Simulation summary

crystal & system & method & remark & result \\
\hline
reduced-density amorphous InGaZnO4 (ρ = 4.75 g cm⁻³) & In atom (neighbours O at 2.02, 2.07, 2.12, 2.19 and 2.35 Å; nearest metal Zn at 3.11 Å; 3.92 Å from the defect) at an O vacancy (charge +1; the missing O was bonded to 1 In, 2 Ga and 1 Zn; nearest metals Ga at 1.9 Å, Ga at 2.1 Å, In at 2.3 Å, Zn at 2.5 Å and Ga at 2.9 Å) & HSE06 on r²SCAN geometries & a learned potential made the glass; this form is never the stable one in HSE06 & s-projected atomic spin population (PAW sphere) 0.005 electrons; p component of the local spin magnetization in the PAW sphere 0.001 electrons; d-orbital spin population in the atom's PAW sphere 0.000 electrons \\
(2×2)-O/Ru(0001) (0.25 ML, hcp hollow) & O atom (bonded to H and C; donating an H bond to O) of intact adsorbed acetic acid, coverage 0.99 per nm² & PBEsol ΔSCF on r²SCAN+rVV10 geometries & - & oxygen 1s electron binding energy below the Fermi level after calibration against a single experimental peak 533.20 eV \\
a regular Ga-O bond near the interface of amorphous HfO2 on amorphous InGa3Zn2O8 & 2.2 Å into the amorphous InGa3Zn2O8 from interface 1, total charge 0, reaction: Ga-O + NH3 → Ga-NH2 + H-O & DFT-HSE06 & one path at one site in one model; an end point may not be fully relaxed; more than one step, with one saddle converged; not checked against measurements & transition-state energy, ETS, with the bare neutral site and NH3 in the gas phase as the energy zero 1.67 eV \\
5-layer stack of BN in Ab Bc Cb Ba Ac stacking & sites lettered from the bottom, anions in capitals & DFT (LDA) & not checked against measurements; the LDA lacks long-range dispersion & interlayer E_bind (per interface) 10.22 meV Å⁻² \\
Al on Ta's site in amorphous Ni50Ta50 & mean over sites & DFT-r2SCAN & not checked against measurements; a learned potential made the glass; only 2 sites gave a value & substitutional energy with respect to bulk aluminum and bulk tantalum -0.87 eV \\
HCl/Si(100) at a coverage of 3.4 HCl per nm², starting from the clean p(2×2) buckled-dimer surface & 1.18 nm² cell & HSE06//r²SCAN+rVV10 & r2SCAN+rVV10 missed its lab check on level shifts & shift of the vacuum level from the unmodified surface, relative to the potential deep in the slab 0.35 eV \\
first transition state in the aqueous cleavage of the Si-N bond of Si(NH2)3-NHSiH3 (a cluster model of silicon nitride) by acid hydrolysis with H3O⁺ & 3 further explicit waters, etchant at 1 mol/L, associative path; at this point: Si-O forms & B3LYP-D4/C-PCM & - & Si–N_LG distance (LG: leaving group) 1.703 Å; abs(ν_imag) 105 cm^-1; length of the partially formed Si-O bond 2.444 Å; angle between the forming bond and the leaving-group bond 84 degrees \\
gaseous CH2FCF3 & name: 1,1,1,2-tetrafluoroethane & ωB97M-V//ωB97X-D3(BJ) & not checked against measurements; the ion is at best metastable & adiabatic electron affinity (anion optimises to a greatly stretched structure) -0.58 eV; VDE of the anion (substantial bond elongation) 2.79 eV \\
amorphous indium gallium zinc oxide with an atomic ratio of In:Ga:Zn = 1:1:2 & O atom (bonded to 1 In and 3 Zn; 3.27 Å from the defect) at an O vacancy (charge 0; the missing O was bonded to 1 In, 1 Ga and 2 Zn; nearest metals Ga at 1.7 Å, Zn at 1.7 Å, In at 1.8 Å, Zn at 2.3 Å and In at 3.4 Å) & HSE06 on r²SCAN geometries & such values missed their lab check; a learned potential made the glass & C_Q (e²qQ/h) of ¹⁷O 3.77 MHz \\
Mo2 on S-deficient monolayer MoS2 (freestanding, one S vacancy per 16 top S sites) & lowest form found, unreacted with the surface & DFT-PBEsol & the same calculation in r2SCAN+rVV10 missed its lab check; rests on an intact structure that is metastable against reacting with the surface; the flat form isn't level & excess energy per atom relative to the bulk metal 2.36 eV; average energy per atom needed to remove all atoms of the cluster from the surface to vacuum as free atoms 4.76 eV \\
aqueous dissociation ([TiO(C2H2O4)(H2O)4]^2+ = [Ti(C2O4)(OH)(H2O)3]^+ + H2O + H^+) & ligand, in any protonation state: oxalate & PBE0-D3(BJ)/SMD//B3LYP-D4 with no outer waters and a literature proton hydration energy & the same calculation in ωB97M-V/SMD missed its lab check; the method's mean absolute error on like measurements is 4.1 log units & acid dissociation exponent at 25 °C -11.3 \\
amorphous indium gallium zinc oxide with an atomic ratio of In:Ga:Zn = 3:1:2 & O atom (neighbours Ga at 2.02 Å (which has 6 O), In at 2.17 Å (6 O), In at 2.19 Å (6 O), In at 2.22 Å (6 O)), defect-free, quenched sample 3 & LAK ΔSCF on r²SCAN geometries & not checked against measurements; a learned potential made the glass & O 1s BE shift vs. mean O BE of the defect-free film -0.40 eV \\
gas-phase ion-pair formation e⁻ + GaH(OMe)2 → Ga(OMe)2⁺ + H⁻ + e⁻ & - & ωB97M-V//ωB97X-D3(BJ) & not checked against measurements & reaction threshold energy from thermochemistry at 0 K 10.03 eV \\
AlF* + * → Al* + F* on Mo(321), with * a surface site & - & rev-vdW-DF2 & this method puts whole depositions too far uphill & reaction energy with each species adsorbed separately -0.20 eV \\
an extra Sn atom in hydrogenated amorphous silicon nitride (SiN:H) with 20% H & charge +2, Fermi level at mid-gap, mean over cells' lowest sites & DD-PBE0 on r²SCAN geometries & not checked against measurements; the glass is a bond-switching model; the guest binds to a flaw of the glass in some cells & solution energy relative to an isolated Sn atom -0.49 eV \\
hydrogenated amorphous silicon, with 10% H (modelled as H12Si108) & reaction Si-Si + NH3 → Si-NH2 + H-Si of one molecule with one Si-Si bond, at one 2.36 Å bond picked as typical, with the attacked Si bonded to 4 Si, and the leaving Si to 4 Si at angles of 88°, 102° and 111° to the bond & r²SCAN+rVV10 & barely checked against measurements; a learned potential made the glass; other bonds change too; probably about 0.2 eV too low, to judge by coupled cluster on molecules; includes the molecule's move from another atom, where it may react more easily; a higher saddle may lie on the way & E_act with respect to the molecule's most favorable state next to the bond 2.03 eV \\